Simulation summary

Sr4As2N [I4/mmm] by r2SCAN meta-GGA (remark: doubtful) → bulk resistivity at room temperature 56.4 uOhm cm
SnCuBa [Imm2], on the lattice of BaAgSn by DFT (PBEsol) (remark: doubtful) → bulk resistivity at room temperature 81.6 uOhm cm
VW2TaP4 [P-6m2] by DFT (PBEsol) → bulk resistivity at room temperature 15.8 uOhm cm
InAg2Ta [P4mm] by DFT (PBEsol) → bulk resistivity at room temperature 14.5 uOhm cm
Ta2CN [Amm2] by DFT (PBEsol) → bulk resistivity at room temperature 40.2 uOhm cm
V2CO [R3m] by r2SCAN meta-GGA (remark: doubtful) → bulk resistivity at room temperature 66.9 uOhm cm
TiRh4 [I4/m] by r2SCAN meta-GGA → bulk resistivity at room temperature 26.3 uOhm cm
Zr2AlIn [I4/mmm], on the lattice of Zr2ZnIn by DFT (PBEsol) → bulk resistivity at room temperature 19.5 uOhm cm
Al2Cu2NiIrTi2 [P-4m2] by DFT (PBEsol) → bulk resistivity at room temperature 62.9 uOhm cm
MgSc2Sn [P4/mmm] by r2SCAN meta-GGA → bulk resistivity at room temperature 26.5 uOhm cm
Au2ScMg [Fm-3m] by DFT (PBEsol) → bulk resistivity at room temperature 12.5 uOhm cm
GaAgV [P4/nmm] by r2SCAN meta-GGA → bulk resistivity at room temperature 19.5 uOhm cm
Pd2Si [P4/nmm] by DFT (PBEsol) (remark: doubtful) → bulk resistivity at room temperature 19.8 uOhm cm; vs observed: Pd2Si (P-62m): resistivity = 30 μΩ cm (single crystal, high-purity bulk)
AlNi4ZnP [P4/mmm] by DFT (PBEsol) → bulk resistivity at room temperature 17.0 uOhm cm
Co4HfZrSi4 [Cmmm] by DFT (PBEsol) → bulk resistivity at room temperature 12.6 uOhm cm
Ga3Ru2 [I4/mmm], on the lattice of Ru2Al3 by r2SCAN meta-GGA → bulk resistivity at room temperature 22.3 uOhm cm
AlIr2TaCa [I-4m2], on the lattice of CaZrIr2Al by DFT (PBEsol) → bulk resistivity at room temperature 43.5 uOhm cm
Sc3S4 [I4/mmm], -0.8% biaxial strain in the (100) plane by DFT (PBEsol) → bulk resistivity at room temperature 21.2 uOhm cm
TaWMo2N4 [Amm2] by r2SCAN meta-GGA → bulk resistivity at room temperature 48.8 uOhm cm
GaMgCaSr [F-43m] by DFT (PBEsol) (remark: doubtful) → bulk resistivity at room temperature 44.5 uOhm cm
LaCuIn3 [I4mm] by r2SCAN meta-GGA → bulk resistivity at room temperature 21.2 uOhm cm
MoP (molybdenum phosphide) [P-6m2], +2% biaxial strain in the (11-20) plane by r2SCAN meta-GGA → bulk resistivity at room temperature 12.7 uOhm cm
TaW2MoN4 [Amm2] by DFT (PBEsol) → bulk resistivity at room temperature 39.4 uOhm cm
Pd3Sc2Mg [P4/mmm] by r2SCAN meta-GGA → bulk resistivity at room temperature 11.2 uOhm cm
CuMoTi [P4/nmm], +0.75% biaxial strain in the (100) plane by DFT (PBEsol) → bulk resistivity at room temperature 12.8 uOhm cm
CuCa2Sr [P4mm] by r2SCAN meta-GGA → bulk resistivity at room temperature 21.2 uOhm cm
NiVSi [Imma] by r2SCAN meta-GGA → bulk resistivity at room temperature 35.9 uOhm cm
Au2NbTa [P4/mmm] by r2SCAN meta-GGA → bulk resistivity at room temperature 14.0 uOhm cm
Mo5VGe2 [P-4m2], on the lattice of TiMo5Ge2 by r2SCAN meta-GGA → bulk resistivity at room temperature 23.9 uOhm cm
Al3Sr2Ge [Pmm2] by r2SCAN meta-GGA → bulk resistivity at room temperature 43.5 uOhm cm
Pt3Pd [I4/mmm], on the lattice of PdCu3 by r2SCAN meta-GGA → bulk resistivity at room temperature 5.5 uOhm cm
Cu3Al [P4/mmm] by DFT (PBEsol) → bulk resistivity at room temperature 4.0 uOhm cm